monoclinic HfO2 [P21/c], vacancy of Hf next to interstitial H, net spin 0 μB at charge -1 and 1 μB at charge -2, in a metastable form at charge -2 / HSE06 + one-dimensional multiphonon theory (remark: one charge is never the lowest (negative U); the carrier changes its orbital on the way; one vibration describes it poorly; the host also self-traps holes; other routes probably dominate; such values missed their lab check badly, and real capture can be far faster) / σ_p (direct multiphonon, 300 K, q = -2): 6.3e-21 cm² / σ_p (direct multiphonon, 450 K, q = -2): 2.5e-18 cm² / nonradiative hole capture coefficient at 300 K, direct multiphonon emission, for a centre initially in charge state -2: 4.1e-14 cm³/s / activation energy of the hole capture cross section near 300 K for charge state -2: 0.46 eV
corundum (aluminum oxide), defect pair of C at the O position and Zn at the Al position, charge -1, spin 1, about C1 symmetry, nucleus: Al with 5 O at 1.87 to 2.01 Å and 1 C at 1.91 Å, 1.91 Å from the atom with the most spin / HSE (remark: the isotropic part lacks core polarization) / aluminum-27 A-tensor principal value closest to zero: -22.7 MHz / intermediate-magnitude principal component of A(²⁷Al): -26.1 MHz / ²⁷Al principal hyperfine constant A_ii (largest in magnitude): -27.0 MHz
beta-gallium(III) oxide, defect pair of Zr at the Ga position and an O self-interstitial, lowest-energy configuration for each charge state / HSE (remark: not checked against measurements) / shift of the defect formation energy on -1.5% hydrostatic volume change, q = +1, Fermi level pinned at the valence band maximum: 262 meV / shift of the defect formation energy on +1.5% hydrostatic volume change, q = +1, Fermi level pinned at the valence band maximum: -253 meV / E_form(ε_biax = -2%) − E_form(ε_biax = 0), (001) plane, q = +1, E_F = E_V: 458 meV / E_form(ε_biax = +2%) − E_form(ε_biax = 0), (001) plane, q = +1, E_F = E_V: -322 meV / ΔE_f (q = +1, E_F = E_VBM) at -1% strain under uniaxial stress along [100]: 28 meV / ΔE_f (q = +1, E_F = E_VBM) at +1% strain under uniaxial stress along [100]: -23 meV
orthorhombic germanium monoselenide, Hf at the Ge position / DD-RSH-CAM (remark: a less sure level) / classical activation barrier to radiationless hole capture at a centre of charge +1: 0.59 eV
a 2-atom Mg cluster on α-cristobalite SiO2(101) with 4.9 single silanols per nm², lowest heaped or upright form / r2SCAN+rVV10 (remark: may include a change of the surface itself) / minimum intra-cluster Mg-Mg bond length: 3.28 Å / closest contact with a surface O atom: 2.27 Å / q_B(cluster): 0.39 e / net spin magnetisation of the cluster by Hirshfeld partitioning: 0.0 μ_B / cluster–substrate binding energy excluding the relaxation of the detached cluster (positive = bound): 0.39 eV
aqueous cleavage of the Ge-O bond of Ge(GeH3)(OH)2-OGeH3 (a cluster model of germanium's native oxide) by HF with H3O⁺, 3 more waters included explicitly, 1 mol dm⁻³ etchant with its components already associated, proceeds associatively / LC-ωPBE-D3(BJ)/SMD//B3LYP-D4 (remark: this method missed its lab check) / ΔG_RC relative to isolated reactants (T = 25 °C): 19.2 kJ mol⁻¹ / ΔG_TS1 referenced to the separate reactants (Ge–F bond making and H transfer, T = 25 °C): 28.4 kJ mol⁻¹ / Gibbs free energy of the first intermediate (adduct) relative to the separated reactants at 25 °C: 4.5 kJ mol⁻¹ / relative Gibbs energy of TS2 (hydrogen transfer, 25 °C, separated reactants as zero): 13.5 kJ mol⁻¹ / Gibbs free energy of the second intermediate (adduct) relative to the separated reactants at 25 °C: 16.9 kJ mol⁻¹ / free energy of the third transition state (Ge-O bond breaking) with respect to the isolated reactants at 25 °C: 20.8 kJ mol⁻¹
amorphous In-Zn oxide (In:Zn = 1:3), In atom (with a share of the trapped electrons; neighbours O at 2.19, 2.27, 2.28 and 2.29 Å; nearest metal Zn at 2.55 Å; 2.57 Å from the defect) at interstitial H (charge -1; as a hydroxyl; nearest metals In at 2.6 Å, Zn at 2.7 Å, In at 2.7 Å, Zn at 2.9 Å and Zn at 2.9 Å) / r²SCAN (remark: not checked against measurements; a learned potential made the glass; it may ionize in a larger cell; metals trap two of the electrons, and in HSE06 such forms are almost never as stable as charge +1; includes a lasting rearrangement of the glass; without the cell's charged background, about 0.2 eV higher per unit of positive charge; with the core hole its sign may differ) / initial-state In 1s core-level binding energy shift relative to the In average in the defect-free film: 0.21 eV / initial-state ΔBE(In 1s) vs. the same atom without the defect: 0.06 eV
gaseous Co(O2CH)2, name: bis(formato)cobalt / G0W0@ωB97X-D3(BJ)//ωB97X-D3(BJ) (remark: not checked against measurements) / binding energy of occupied level 7 counted down from the HOMO, degenerate levels counted once: 12.2 eV / binding energy of occupied level 8 counted down from the HOMO, degenerate levels counted once: 12.3 eV / binding energy of occupied level 9 counted down from the HOMO, degenerate levels counted once: 12.6 eV / binding energy of occupied level 10 counted down from the HOMO, degenerate levels counted once: 12.7 eV / binding energy of occupied level 11 counted down from the HOMO, degenerate levels counted once: 13.4 eV / binding energy of occupied level 12 counted down from the HOMO, degenerate levels counted once: 13.9 eV
HfO2/SiO2 on Si(001), Si atom (bonded to 3 O at 1.61 to 1.70 Å and 1 Si at 2.38 Å; 1.1 Å from the defect's centre; 1.2 Å into the amorphous SiO2 from the SiO2/HfO2 interface nearest the channel's upper face) at an O vacancy (charge 0; 1.6 Å into the amorphous SiO2 from the SiO2/HfO2 interface nearest the channel's upper face) in a stack / PBEsol ΔSCF on HSE06 geometries (remark: atoms' shifts narrowly missed their lab check; one small model of the interface; a final state kept from drawing electrons into an empty level; the frozen core made Si's shifts 12% too large in test molecules; includes this model's interface dipole) / Si 2p core-level shift relative to the mean binding energy inside defect-free Si: 3.03 eV / Si 2p binding energy shift due to initial-state effects, relative to the line averaged over the silicon interior before the defect is introduced: 1.43 eV / final-state shift ΔE_FS(Si 2p) from the mean line inside defect-free Si: 1.60 eV
clean bixbyite-type In2O3(111), etch step COF2(g) → COF (on 1 In and 1 O) + F (on 2 In), with the surface's In-O parted (COF2 breaking its C-F bond), in-plane cell area of 1.78 nm² / r2SCAN+rVV10 / theoretical band gap of the thin slab before the reaction step, including surface states: 1.39 eV / theoretical gap between the highest occupied and lowest unoccupied levels of the thin slab with adsorbed products, including surface states: 1.40 eV
amorphous indium gallium zinc oxide with an atomic ratio of In:Ga:Zn = 2:1:2, O atom (bonded to 1 In and 3 Zn; 3.28 Å from the defect) at an O vacancy (charge 0; the missing O was bonded to 1 In, 1 Ga and 1 Zn; nearest metals Ga at 1.7 Å, Zn at 1.8 Å, Zn at 2.6 Å, In at 2.9 Å and Ga at 3.7 Å) / LAK on r2SCAN geometries (remark: such values missed their lab check; a learned potential made the glass) / C_Q(¹⁷O): -2.60 MHz
(100) silicon substrate, originally bare with buckled dimers in a p(2×2) pattern, that has taken up 10.2 × 10¹⁴ H atoms cm⁻², recoil ejection of H from the surface, 1.18 nm² slab at 0 K, outermost H launched along the outward normal, 1 bond to substrate Si / r2SCAN molecular dynamics (remark: not checked against measurements) / est. post-escape outward K.E. of H (recoil energy 3.694 eV): 0.09 eV / est. post-escape outward K.E. of H (recoil energy 5.2 eV): 1.65 eV
monoclinic ZrO2 [P21/c], Mg on Zr's site, net spin 1 μB at charge -1 and 0 μB at charge -2 / HSE (remark: one charge is never the lowest (negative U); such barriers missed their lab check, and real ones can be far lower) / E_b,n (classical, CC diagram, q = -1 before capture): 1.60 eV
wurtzite gallium(III) nitride [P63mc], defect pair of Fe at the Ga position and Mg at the Ga position, charge -1, spin 5/2, about Cs symmetry, nucleus: N with 2 Ga at 1.91 Å, 1 Fe at 1.92 Å and 1 Mg at 2.04 Å, 1.92 Å from the atom with the most spin / r2SCAN on HSE06 geometries (remark: in a test radical the isotropic part was over 25% off the all-electron value) / ¹⁴N isotropic hyperfine coupling constant: 6.63 MHz / axial part b of the ¹⁴N hyperfine interaction (A∥ = a_iso + 2b): 0.85 MHz
two GaSe-type InTe layers stacked antiparallel in the AbbA CbbC sequence, stacking order: bottom → top, anions: uppercase / rev-vdW-DF2 with spin-orbit coupling (remark: not checked against measurements) / E_VBM − E_vac(top) at 0.14 of the way from Γ to M: -5.106 eV / layer 1 contribution to the VBM (layers counted from the bottom): 50 % / layer 2 contribution to the VBM (layers counted from the bottom): 50 % / E_CBM at Γ w.r.t. the vacuum above the top surface: -4.313 eV / fraction of the CBM state localized on layer 1 from the bottom: 50 % / fraction of the CBM state localized on layer 2 from the bottom: 50 %
bare θ-TaN(0001), ending in Ta, C atom (in C2H5; bonded to 2 H and C, and to 3 Ta of the surface) of reacted EtSH (split into C2H5 (on Ta), S (on Ta) and H (on Ta)), surface coverage 1.12 nm⁻² / r2SCAN ΔSCF on r2SCAN+rVV10 geometries (remark: not checked against measurements; the surface is metastable, as it has a lower form; other products may be lower) / core-level C 1s binding-energy shift (relative to C bonded to 2 H, C and S in gaseous EtSH, after adding the adsorbate-free surface's work function): -1.71 eV / initial-state part of the C 1s shift (relative to C bonded to 2 H, C and S in gaseous EtSH, after adding the adsorbate-free surface's work function): 1.59 eV / final-state (screening) part of the C 1s shift (relative to C bonded to 2 H, C and S in gaseous EtSH, after adding the adsorbate-free surface's work function): -3.30 eV
polar Pca2₁ phase of HfO2 with 6.25 cat.% Tm and compensating vacancies on 1.56% of O sites, unstressed, disorder represented by a single Hf30Tm2O63 quasirandom cell / r2SCAN+rVV10 (remark: not checked against measurements) / lattice parameter a: 5.242 Å / b-axis lattice constant: 5.031 Å / unit-cell edge c: 5.070 Å
Ga-Zn-O in the amorphous phase (Ga:Zn at. ratio 1:2), Zn atom (neighbours O at 1.98 and 2.10 Å; H at 1.56 Å; nearest metal Zn at 2.71 Å; 1.56 Å from the defect) at an O vacancy with one H 2.6 Å away (charge -1; as H on metal; the missing O was bonded to 4 Zn; the metals nearest to the vacant site are Zn at 1.5 Å, Zn at 1.6 Å, Zn at 1.8 Å, Zn at 2.1 Å and Zn at 3.5 Å) / r²SCAN (remark: not checked against measurements; a learned potential made the glass; metals trap two of the electrons, and in HSE06 such forms are almost never as stable as charge +1; without the cell's charged background, about 0.2 eV higher per unit of positive charge; with the core hole its sign may differ) / initial-state Zn 1s core-level binding energy shift relative to the Zn average in the defect-free film: 0.70 eV / initial-state ΔBE(Zn 1s) vs. the same atom without the defect: -0.23 eV
a-Si3N4 with 4.3 NH2 sites/nm² and 4.3 NH sites/nm², band of the symmetric N-H stretch of hydrogen-bonded NH2 bonded to Si (mixed with the antisymmetric N-H stretch of weakly hydrogen-bonded NH2 bonded to Si; one mode per cell) at the reacting site before the step N-H* + HfCl4 → N-HfCl3* + HCl, simulation cell of 1.2 nm² / r2SCAN+rVV10 (remark: such values missed their lab check in r2SCAN+rVV10; one small patch, and a learned potential made the glass) / harmonic frequency ω: 3519 cm-1
4H-silicon carbide, defect pair of Be at the Si position and F at the C position, 4H polytype, charge 0, spin 1/2, on the hexagonal site of Si and the quasi-cubic site of C, about C1 symmetry, nucleus: Si with 3 C at 1.85 to 1.86 Å, with the most spin / DD-PBE0 on HSE06 geometries (remark: this charge is never the stable one) / net unpaired spin inside the atomic Voronoi polyhedron: 0.420 electrons
P on Si's site near the interface of nitrided SiO2 on the polar faces of 4H-SiC, 0.7 Å into the 4H-SiC from interface 1, the Si face, (0001), of 4H-SiC against nitrided SiO2 / HISS (remark: one site in one model; one charge is only metastable; the same calculation in HSE06 missed its lab check) / (+1/-1) charge transition level above the VBM of 4H-SiC: 3.69 eV
N vacancy near the amorphous Al2O3/amorphous Si3N4 interface, layer: amorphous Si3N4, distance from interface 2: 1.2 Å, bonded atoms: 3 Si / TASK (remark: one site in one model; shallow levels aren't counted; the defect moves or rebonds away from this site) / stable defect charge at E_F − E_V = 0, with E_V that of a-Si3N4: 1 e / equilibrium defect charge in the n-type limit, E_F = E_C of amorphous Si3N4: -1 e
bare (100)-oriented MgO surface, ordered monolayer of the phosphonic acid C10H6F17O3P (R-PO(OH)2 → RPO3H* + H*, R = 1H,1H,2H,2H-perfluorodecyl, H* on a surface anion) / BEEF-vdW on rev-vdW-DF2 geometries (remark: not checked against measurements; a small difference, which magnifies errors; at one density or more, protons moved, so the layer isn't quite the equation's product; at one density or more, the molecules pull a cation off the surface, and may etch it) / reaction energy per additional molecule as coverage goes from 3.25 to 3.79 nm⁻² (negative if favourable): -4.5 eV
antipolar Pbca phase of Hf0.5Zr0.5O2 with Al and V substituted on 9.38% and 9.38% of the cation sites, respectively, unstressed, disorder represented by a single Hf13Zr13Al3V3O64 quasirandom cell / r2SCAN+rVV10 / effective coordination number (ECN) of Al: 5.1 / mean bond length around Al: 1.915 Å / effective coordination number (ECN) of Hf: 6.6 / mean bond length around Hf: 2.122 Å / effective coordination number (ECN) of Zr: 6.7 / mean bond length around Zr: 2.139 Å
A-lanthana, C at the O position, total spin moment of 0 μB in the +4 charge state and 1 μB in the +3 charge state, with a metastable structure in the +4 charge state / HISS (remark: one charge is never the lowest (negative U); such values missed their lab check) / vertical photoluminescence energy for electron capture at charge +4: 1.33 eV / vertical photoionisation energy for electron release from charge state +3: 4.12 eV
the reaction RuH2(PF3)* → RuH(PF3)* + H* on Al/Ru-terminated RuAl(110) / r2SCAN+rVV10//rev-vdW-DF2 (remark: the same calculation in rev-vdW-DF2 missed its lab check; a ligand is bound by another atom than usual; the energy of spin polarization is rev-vdW-DF2's; the slab's lower magnetic state isn't used) / energy barrier for the surface reaction from the adsorbed initial state: 0.13 eV
orthorhombic hafnium disilicide [Cmcm], free-standing [001] NW (diameter 0.92 nm), wire stoichiometry Hf5Si10, 15 atoms in the 1D unit cell / r²SCAN (remark: partly reconstructed from the ideal cut; magnetic here, unlike the bulk, perhaps spuriously) / N(E_F): 0.334 states/(eV atom)
oxygen vacancy near the interface between HfO2 and In-terminated InP(001), 2.1 Å into the amorphous HfO2 from interface 1, the upper cation-terminated (001) face of InP against HfO2, at a site bonded to 3 Hf, Fermi level at the VBM of InP, against O2 molecules / r²SCAN (remark: one site in one model; includes a wider rearrangement of the stack; not converged with the cell's size; a lower structure may be missing; not checked against measurements) / formation energy (q = +2): 0.19 eV
elementary step H2* + Cl* ⟶ HCl* + H* on Cl-precovered Ir(111) at 7.8 Cl per nm², A = 1.03 nm² / RPBE//rev-vdW-DF2 (remark: not checked against measurements; the search may have missed a lower arrangement of the layer) / reaction energy with each species adsorbed separately: -0.69 eV
adsorbed SiH3Cl on Me-amd-precovered (1.9 nm⁻²) Ni/Si-terminated NiSi(111), 1.54 nm² cell, Me-amd: N,N'-dimethylacetamidinate / r2SCAN+rVV10//rev-vdW-DF2 (remark: the same calculation in rev-vdW-DF2 missed its lab check on clean surfaces; an adsorbed state may be short-lived; the search may have missed a lower arrangement of the layer) / adsorption energy ΔE_ads (exothermic negative): -0.44 eV
Ru(10-10) slab, initially bare, with Cl surface coverage of 8.7 atoms per square nanometre, removal of one surface atom as RuCl3(g), cell area 0.92 nm² / RPBE//r2SCAN+rVV10 (remark: not checked against measurements; an upper bound; its electronic state is in doubt; r2SCAN+rVV10's magnetism here may be an artefact) / lowest removal energy found among the sites, with any ligands supplied by the surface: 4.91 eV
hexagonal aluminum nitride [P63mc], substitutional Cr on the Al site at a pure-edge threading dislocation (b = a), Burgers vector 1/3⟨11-20⟩, line along [0001], glide plane (1-100), core structure: 4 ring, one defect per 10.0 Å of line / HSE06 on r2SCAN geometries (remark: the same calculation in r2SCAN missed its lab check in Si; the clean core has a lower form, which was corrected for) / binding energy to the dislocation in charge state 0 (positive = attractive): 2.00 eV / binding energy to the dislocation in charge state +1 (positive = attractive): 0.69 eV / binding energy to the dislocation in charge state -1 (positive = attractive): 2.57 eV